Relaxed structures from a DFT study of these cases:
- atomic S on the Cu(100) surface; 1.7 S atoms/nm²
- subsurface interstitial S under the Cu(100) surface; 1.7 S atoms/nm²
- inward diffusion of S at the Cu(100) surface; 1.7 S atoms/nm²
- outward diffusion of S at the Cu(100) surface; 1.7 S atoms/nm²
- the transition state for diffusion of S into the Cu(100) surface; 1.7 S atoms/nm²

They can include metastable forms, forms that only their symmetry keeps from distorting, and reference structures, such as a clean host or a free molecule. Many lattices were held, and may come from another functional. Learned potentials proposed many of the starting structures, and made any amorphous part.

A slab (63 Cu and 1 S atoms), relaxed in rev-vdW-DF2 with the first 18 atoms held:
64
Lattice="7.6515 0 0 0 7.6515 0 0 0 24.3" pbc="T T F"
Cu 1.275 1.275 5.5
Cu 3.826 1.275 5.5
Cu 6.376 1.275 5.5
Cu 1.275 3.826 5.5
Cu 3.826 3.826 5.5
Cu 6.376 3.826 5.5
Cu 1.275 6.376 5.5
Cu 3.826 6.376 5.5
Cu 6.376 6.376 5.5
Cu 0 0 7.303
Cu 2.55 0 7.303
Cu 5.101 0 7.303
Cu 0 2.55 7.303
Cu 2.55 2.55 7.303
Cu 5.101 2.55 7.303
Cu 0 5.101 7.303
Cu 2.55 5.101 7.303
Cu 5.101 5.101 7.303
Cu 1.275 1.275 9.108
Cu 3.827 1.275 9.108
Cu 6.377 1.277 9.108
Cu 1.275 3.827 9.108
Cu 3.827 3.827 9.108
Cu 6.377 3.825 9.108
Cu 1.277 6.377 9.108
Cu 3.825 6.377 9.108
Cu 6.377 6.377 9.115
Cu 2.551 0.004 10.913
Cu 0.003 2.551 10.913
Cu 2.552 2.552 10.918
Cu 5.102 2.552 10.912
Cu 2.552 5.102 10.912
Cu 5.105 5.105 10.916
Cu 7.651 5.105 10.916
Cu 5.105 7.651 10.916
Cu 7.651 7.651 10.917
Cu 1.275 1.276 12.719
Cu 3.833 1.276 12.718
Cu 6.379 1.28 12.714
Cu 1.276 3.833 12.718
Cu 3.833 3.833 12.718
Cu 6.378 3.827 12.713
Cu 1.28 6.379 12.714
Cu 3.827 6.379 12.713
Cu 6.379 6.379 12.747
Cu 0.018 0.018 14.532
Cu 2.554 0.017 14.521
Cu 5.092 0.018 14.532
Cu 0.017 2.554 14.521
Cu 2.554 2.554 14.494
Cu 5.093 2.554 14.521
Cu 0.018 5.093 14.532
Cu 2.554 5.093 14.521
Cu 5.092 5.092 14.531
Cu 6.38 1.277 16.257
Cu 6.379 3.833 16.256
Cu 1.277 6.381 16.257
Cu 3.832 6.38 16.256
Cu 6.379 6.379 16.273
Cu 1.249 1.249 16.355
Cu 3.862 1.249 16.355
Cu 1.248 3.863 16.355
Cu 3.862 3.862 16.356
S 2.555 2.556 17.691

A slab (63 Cu and 1 S atoms), relaxed in rev-vdW-DF2 with the first 18 atoms held:
64
Lattice="7.6515 0 0 0 7.6515 0 0 0 24.3" pbc="T T F"
Cu 1.275 1.275 5.5
Cu 3.826 1.275 5.5
Cu 6.376 1.275 5.5
Cu 1.275 3.826 5.5
Cu 3.826 3.826 5.5
Cu 6.376 3.826 5.5
Cu 1.275 6.376 5.5
Cu 3.826 6.376 5.5
Cu 6.376 6.376 5.5
Cu 0 0 7.303
Cu 2.55 0 7.303
Cu 5.101 0 7.303
Cu 0 2.55 7.303
Cu 2.55 2.55 7.303
Cu 5.101 2.55 7.303
Cu 0 5.101 7.303
Cu 2.55 5.101 7.303
Cu 5.101 5.101 7.303
Cu 1.276 1.275 9.122
Cu 3.827 1.275 9.113
Cu 6.377 1.274 9.112
Cu 1.276 3.825 9.12
Cu 3.827 3.825 9.111
Cu 6.376 3.825 9.113
Cu 1.276 6.375 9.106
Cu 3.827 6.376 9.12
Cu 6.377 6.376 9.122
Cu 5.103 0.003 10.93
Cu 2.555 2.55 10.927
Cu 5.105 2.547 10.931
Cu 7.649 2.549 10.93
Cu 0.004 5.1 10.926
Cu 2.55 5.102 10.921
Cu 5.102 5.097 10.927
Cu 0.003 7.649 10.919
Cu 2.551 7.648 10.925
Cu 1.281 1.279 12.734
Cu 3.825 1.269 12.726
Cu 6.385 1.267 12.732
Cu 1.28 3.819 12.738
Cu 3.824 3.828 12.716
Cu 6.384 3.827 12.726
Cu 1.274 6.378 12.72
Cu 3.833 6.372 12.738
Cu 6.373 6.371 12.734
Cu 0.033 2.557 14.54
Cu 2.555 2.555 14.537
Cu 0.02 5.114 14.531
Cu 2.542 5.111 14.517
Cu 5.098 5.098 14.538
Cu 0.011 7.641 14.522
Cu 2.538 7.633 14.531
Cu 5.095 7.62 14.54
S 5.07 2.585 15.112
Cu 6.461 1.191 16.341
Cu 1.275 1.278 16.317
Cu 1.275 3.824 16.341
Cu 1.23 6.421 16.336
Cu 3.828 6.38 16.341
Cu 6.375 6.377 16.317
Cu 3.74 1.172 16.368
Cu 3.776 3.879 16.433
Cu 6.484 3.912 16.368
Cu 2.487 5.166 17.962

A slab (63 Cu and 1 S atoms), relaxed in rev-vdW-DF2 with the first 18 atoms held:
64
Lattice="7.6515 0 0 0 7.6515 0 0 0 24.3" pbc="T T F"
Cu 1.275 1.275 5.5
Cu 3.826 1.275 5.5
Cu 6.376 1.275 5.5
Cu 1.275 3.826 5.5
Cu 3.826 3.826 5.5
Cu 6.376 3.826 5.5
Cu 1.275 6.376 5.5
Cu 3.826 6.376 5.5
Cu 6.376 6.376 5.5
Cu 0 0 7.303
Cu 2.55 0 7.303
Cu 5.101 0 7.303
Cu 0 2.55 7.303
Cu 2.55 2.55 7.303
Cu 5.101 2.55 7.303
Cu 0 5.101 7.303
Cu 2.55 5.101 7.303
Cu 5.101 5.101 7.303
Cu 1.276 1.275 9.114
Cu 3.826 1.275 9.12
Cu 6.377 1.275 9.111
Cu 1.277 3.826 9.122
Cu 3.827 3.825 9.106
Cu 6.377 3.826 9.12
Cu 1.276 6.376 9.113
Cu 3.826 6.375 9.122
Cu 6.377 6.376 9.114
Cu 2.548 0 10.931
Cu 5.105 0 10.927
Cu 0.001 2.547 10.927
Cu 2.555 2.552 10.925
Cu 5.101 2.552 10.921
Cu 0.001 5.104 10.93
Cu 2.553 5.1 10.918
Cu 5.101 5.098 10.925
Cu 0.004 7.648 10.932
Cu 1.283 1.278 12.723
Cu 3.83 1.272 12.738
Cu 6.374 1.279 12.714
Cu 1.271 3.823 12.735
Cu 3.822 3.832 12.72
Cu 6.381 3.823 12.738
Cu 1.283 6.369 12.731
Cu 3.831 6.382 12.735
Cu 6.374 6.369 12.723
Cu 2.582 0.011 14.538
Cu 5.109 0.008 14.537
Cu 7.646 2.544 14.537
Cu 2.568 2.565 14.529
Cu 5.093 2.561 14.516
Cu 2.559 5.094 14.524
Cu 5.088 5.086 14.529
Cu 7.642 5.071 14.539
S 7.623 0.032 15.128
Cu 3.825 1.274 16.341
Cu 1.274 3.831 16.316
Cu 6.379 3.829 16.341
Cu 3.784 3.869 16.334
Cu 1.361 6.293 16.35
Cu 3.823 6.379 16.316
Cu 6.325 1.329 16.438
Cu 1.385 1.369 16.371
Cu 6.286 6.269 16.371
Cu 5.037 2.617 17.965

A slab (63 Cu and 1 S atoms), relaxed in rev-vdW-DF2 with the first 18 atoms held:
64
Lattice="7.6515 0 0 0 7.6515 0 0 0 24.3" pbc="T T F"
Cu 1.275 1.275 5.5
Cu 3.826 1.275 5.5
Cu 6.376 1.275 5.5
Cu 1.275 3.826 5.5
Cu 3.826 3.826 5.5
Cu 6.376 3.826 5.5
Cu 1.275 6.376 5.5
Cu 3.826 6.376 5.5
Cu 6.376 6.376 5.5
Cu 0 0 7.303
Cu 2.55 0 7.303
Cu 5.101 0 7.303
Cu 0 2.55 7.303
Cu 2.55 2.55 7.303
Cu 5.101 2.55 7.303
Cu 0 5.101 7.303
Cu 2.55 5.101 7.303
Cu 5.101 5.101 7.303
Cu 3.736 3.736 9.059
Cu 6.465 3.736 9.059
Cu 3.736 6.465 9.059
Cu 6.465 6.465 9.06
Cu 1.28 1.281 9.151
Cu 3.836 1.276 9.178
Cu 6.374 1.276 9.177
Cu 1.276 3.836 9.178
Cu 1.276 6.374 9.177
Cu 5.098 5.099 10.349
Cu 0.022 0.022 11.016
Cu 2.542 0.021 11.018
Cu 0.021 2.542 11.018
Cu 2.542 2.542 11.02
Cu 5.107 2.559 11.02
Cu 2.559 5.107 11.02
Cu 7.65 5.108 11.021
Cu 5.108 7.65 11.022
S 5.12 5.121 12.438
Cu 1.282 1.282 12.923
Cu 3.833 1.29 12.901
Cu 6.383 1.29 12.901
Cu 1.29 3.833 12.902
Cu 1.29 6.383 12.901
Cu 3.656 3.656 13.042
Cu 6.578 3.654 13.046
Cu 3.653 6.578 13.045
Cu 6.58 6.581 13.049
Cu 5.115 0.052 14.812
Cu 5.114 2.529 14.809
Cu 0.052 5.114 14.812
Cu 2.529 5.114 14.809
Cu 0.049 0.048 14.858
Cu 2.528 0.047 14.854
Cu 0.047 2.527 14.854
Cu 2.529 2.529 14.85
Cu 5.116 5.115 14.862
Cu 3.827 3.827 16.547
Cu 6.398 3.827 16.549
Cu 3.828 6.398 16.549
Cu 1.29 1.29 16.641
Cu 3.843 1.287 16.6
Cu 6.386 1.288 16.604
Cu 1.287 3.843 16.601
Cu 1.288 6.385 16.604
Cu 6.399 6.398 16.55

A slab (63 Cu and 1 S atoms), relaxed in rev-vdW-DF2 with the first 18 atoms held:
64
Lattice="7.6515 0 0 0 7.6515 0 0 0 24.3" pbc="T T F"
Cu 1.275 1.275 5.5
Cu 3.826 1.275 5.5
Cu 6.376 1.275 5.5
Cu 1.275 3.826 5.5
Cu 3.826 3.826 5.5
Cu 6.376 3.826 5.5
Cu 1.275 6.376 5.5
Cu 3.826 6.376 5.5
Cu 6.376 6.376 5.5
Cu 0 0 7.303
Cu 2.55 0 7.303
Cu 5.101 0 7.303
Cu 0 2.55 7.303
Cu 2.55 2.55 7.303
Cu 5.101 2.55 7.303
Cu 0 5.101 7.303
Cu 2.55 5.101 7.303
Cu 5.101 5.101 7.303
Cu 1.277 1.277 9.111
Cu 3.828 1.277 9.108
Cu 6.377 1.277 9.108
Cu 1.277 3.828 9.108
Cu 3.821 3.821 9.122
Cu 6.382 3.821 9.123
Cu 1.277 6.378 9.108
Cu 3.821 6.383 9.122
Cu 6.383 6.383 9.123
Cu 0.023 0.024 10.927
Cu 2.536 0.023 10.928
Cu 5.105 0.024 10.926
Cu 0.023 2.536 10.927
Cu 2.536 2.536 10.928
Cu 5.104 2.533 10.926
Cu 0.024 5.105 10.926
Cu 2.533 5.105 10.926
Cu 5.104 5.104 10.888
Cu 3.729 3.73 12.686
Cu 6.482 3.729 12.684
Cu 3.729 6.483 12.686
Cu 6.483 6.484 12.684
Cu 1.283 1.282 12.799
Cu 3.841 1.282 12.829
Cu 6.374 1.282 12.827
Cu 1.281 3.841 12.828
Cu 1.281 6.374 12.828
S 5.109 5.108 13.791
Cu 0.017 0.018 14.647
Cu 2.552 0.017 14.649
Cu 0.017 2.551 14.647
Cu 2.552 2.553 14.649
Cu 5.111 2.637 14.71
Cu 2.632 5.111 14.711
Cu 7.578 5.111 14.706
Cu 5.111 7.584 14.708
Cu 5.09 5.109 15.935
Cu 3.862 1.287 16.369
Cu 6.373 1.285 16.371
Cu 1.279 3.858 16.369
Cu 1.279 6.37 16.37
Cu 1.291 1.288 16.46
Cu 6.615 6.62 16.747
Cu 3.586 3.592 16.768
Cu 6.617 3.601 16.75
Cu 3.59 6.633 16.763

A slab (63 Cu and 1 S atoms), relaxed in rev-vdW-DF2 with the first 18 atoms held:
64
Lattice="7.6515 0 0 0 7.6515 0 0 0 24.3" pbc="T T F"
Cu 1.275 1.275 5.5
Cu 3.826 1.275 5.5
Cu 6.376 1.275 5.5
Cu 1.275 3.826 5.5
Cu 3.826 3.826 5.5
Cu 6.376 3.826 5.5
Cu 1.275 6.376 5.5
Cu 3.826 6.376 5.5
Cu 6.376 6.376 5.5
Cu 0 0 7.303
Cu 2.55 0 7.303
Cu 5.101 0 7.303
Cu 0 2.55 7.303
Cu 2.55 2.55 7.303
Cu 5.101 2.55 7.303
Cu 0 5.101 7.303
Cu 2.55 5.101 7.303
Cu 5.101 5.101 7.303
Cu 1.272 1.274 9.12
Cu 3.83 1.276 9.12
Cu 6.378 1.277 9.111
Cu 1.272 3.828 9.113
Cu 3.823 3.822 9.119
Cu 6.382 3.824 9.109
Cu 1.274 6.374 9.113
Cu 3.823 6.381 9.118
Cu 6.381 6.38 9.108
Cu 5.122 0.004 10.927
Cu 2.532 2.546 10.918
Cu 5.123 2.555 10.921
Cu 7.65 2.553 10.932
Cu -0.001 5.106 10.931
Cu 2.537 5.103 10.924
Cu 5.118 5.106 10.899
Cu 2.535 7.649 10.926
Cu 7.648 7.646 10.935
Cu 3.82 1.288 12.688
Cu 3.809 3.798 12.665
Cu 3.812 6.399 12.674
Cu 1.236 1.262 12.769
Cu 6.419 1.288 12.775
Cu 1.256 3.811 12.76
Cu 6.434 3.822 12.76
Cu 1.249 6.369 12.783
Cu 6.436 6.411 12.78
S 5.116 5.138 14.325
Cu 2.554 0.009 14.481
Cu 5.06 0.077 14.467
Cu 2.564 2.519 14.49
Cu 5.099 2.57 14.495
Cu 2.594 5.077 14.468
Cu 0.029 2.514 14.726
Cu 0.089 5.073 14.746
Cu 0.023 7.638 14.795
Cu 6.006 6.293 16.294
Cu 1.608 1.269 16.407
Cu 6.054 1.277 16.37
Cu 1.546 3.787 16.354
Cu 6.234 3.76 16.415
Cu 1.663 6.307 16.368
Cu 3.842 2.514 16.625
Cu 3.845 5.002 16.629
Cu 3.827 7.601 16.639
Cu 7.623 7.533 17.509
